DFT results

formula; case; method; remark; C_Q (e²qQ/h) of ⁷¹Ga [MHz]; EFG asymmetry parameter η
InGaZnO4 in the amorphous phase; "Ga atom (with a share of the trapped electrons; neighbours O at 1.85, 1.86 and 1.93 Å; nearest metal Zn at 2.50 Å; 2.21 Å from the defect) at interstitial H (charge -1; as a hydroxyl; nearest metals Ga at 2.2 Å, Zn at 2.3 Å, Ga at 2.7 Å, Ga at 2.7 Å and In at 3.0 Å)"; HSE06 on r2SCAN geometries; "such values missed their lab check; a learned potential made the glass; metals trap two of the electrons, and in HSE06 such forms are almost never as stable as charge +1"; 7.5; 0.54